First-principles data

With HSE06-D3(BJ)//r2SCAN+rVV10, we obtain for the reaction OH* + BuPO3H2 → O2P(OH)Bu* + H2O (BuPO3H2 = butylphosphonic acid) on wurtzite CoO(0001) with 5.7 bridging OH per nm² (a model of native cobalt oxide) (1.40 nm² supercell) (remark: not checked against measurements) a final-state energy with products adsorbed, relative to reactants at infinite separation of -2.76 eV, an overall reaction energy, separated reactants to separated products of -1.47 eV and an energy required to desorb the gaseous product of 1.29 eV. With r2SCAN on HSE06 geometries, we obtain for F on O's site next to interstitial F in InGaZnO4 (P2/m) (Ga and Zn ordered in rows, charge +2, spin 1, on the O site with 2 Ga and 2 Zn at a mean 1.99 Å, about C1 symmetry, nucleus: Zn with 5 O at 1.96 to 2.13 Å, 5.05 Å from the atom with the most spin) (remark: the defect's images may have set the spin's place; the isotropic part lacks core polarization) an isotropic hyperfine coupling constant of ⁶⁷Zn of -12.4 MHz and a ⁶⁷Zn anisotropic hyperfine constant b (A∥ = a + 2b) of 1.21 MHz. With ωB97M(2)//PBE0-D3(BJ), we obtain for the gas-phase reaction Fe(acac)3 + H2O → Fe(OH)(acac)2 + Hacac (acac: acetylacetonato) (remark: not checked against measurements; a ground state's spin is unsure) a ΔH(298 K) of reaction of 60.1 kJ/mol. Calculations on the gas-phase dissociative ionization e⁻ + SiMe2(OSiMe3) → SiMe2 + OSiMe3⁺ (rearranged) + 2 e⁻ with r2SCAN-D4//ωB97X-D3(BJ) (remark: not checked against measurements) yield a 0 K thermochemical limit for the reaction of 10.81 eV. Calculations on the etch step *CuI + *I → CuI2(g) (the Cu is an adatom, and takes I from the terrace) on Cu(100) with 1.0×10¹⁴ I/cm² on its terrace (1.01 nm² surface cell) with r2SCAN+rVV10 (remark: not checked against measurements; the open-shell product is less sure) yield a net reaction energy after product desorption of 4.50 eV and a ΔE_des of the gaseous product of 4.43 eV. Calculations on adsorbed GeCl₄ on alpha-quartz SiO₂(0001), 9.7 geminal SiOH/nm² (molecular adsorption, coverage 0.70 nm⁻²) with r2SCAN+rVV10 yield a deformation energy of the surface of 0.01 eV, a deformation energy of the adsorbate of 0.01 eV, a ΔE_int of the deformed adsorbate and slab of -0.43 eV, a non-local dispersion part of the adsorption energy of -0.28 eV, a change in zero-point energy upon adsorption of 0.01 eV and a maximum adsorbate vibrational wavenumber (harmonic approximation) of 444 1/cm. With hybrid DFT (HSE06), we obtain for the polar Pca2₁ phase of HfO₂ with 3.12 cat.% Ca and 6.25 cat.% Nb (cell and ions relaxed to zero stress, single Hf₂₉Nb₂CaO₆₄ SQS cell) (remark: not checked against measurements) a Hill bulk modulus, BH of 209 GPa and a GH of 114 GPa. With DLPNO-CCSD(T)/CBS//B3LYP-D4 plus ωB97M-V/SMD solvation, we obtain for the reaction HF + Si(OH)₃(OSiF₂(OH)) → SiF₃(OH) + Si(OH)₄ in aqueous solution (pure water as a continuum only, non-dissociated solutes at 1 mol/L) (remark: checked against only a few measurements; the continuum hydrates HF too weakly) a ΔrG(25 °C) of -22.6 kJ/mol. With r2SCAN-D4/SMD//B3LYP-D4, we obtain for aqueous-phase silicon–nitrogen bond hydrolysis assisted by H₃PO₄ in silicon nitride modeled as the Si(NH₂)₃-NHSi(NH₂)₃ cluster (1 M etchant, 3 more waters treated explicitly, associative channel) (remark: this method missed its lab check; the change with temperature is unreliable; probably overstates the barrier, as another protonated group would leave first; ωB97M-V's Si-N barriers are far below those from measured etch rates) a base-10 logarithm of the per-bond Eyring rate in s⁻¹ at 80 °C and an etchant concentration of 1 mol L⁻¹ of 6.9 and a base-10 logarithm of the per-bond Eyring rate in s⁻¹ at 160 °C and an etchant concentration of 1 mol L⁻¹ of 8.1. Calculations on an O atom (bonded to 2 In and 2 Zn; 3.42 Å from the defect) at an O vacancy holding two H (charge +2; as one H on metal and a hydroxyl; the missing O was bonded to 1 In, 1 Ga and 2 Zn; nearest metals Zn at 1.7 Å, Ga at 2.0 Å, Zn at 2.1 Å, In at 3.0 Å and Ga at 3.4 Å) in amorphous In-Ga-Zn oxide (In:Ga:Zn = 3:1:2) with DFT (r2SCAN) (remark: such values missed their lab check; a learned potential made the glass; includes a lasting rearrangement of the glass) yield a ¹⁷O quadrupolar coupling constant C_Q of -1.84 MHz and an asymmetry parameter of the nuclear quadrupole interaction of 0.41. With DFT (r2SCAN), we obtain for V_O defect in the interface region of a-Al₂O₃ on a-SiO₂ (0.6 Å into the amorphous Al2O3 from interface 1, total charge 0, reaction: the O vacancy + H2 → 2 H on its cations) (remark: one path at one site in one model; not checked against measurements) an EIS relative to neutral site + H₂(g) of 0.70 eV, an ETS − E(site⁰) − E(H₂, gas) of 1.36 eV and an EFS relative to neutral site + H₂(g) of -0.46 eV. Calculations on CH₂* + O* → CH* + OH* on Ru(0001) with r2SCAN+rVV10//rev-vdW-DF2 (remark: the same calculation in rev-vdW-DF2 missed its lab check) yield an activation energy Ea (reference: reactants adsorbed separately) of 1.40 eV.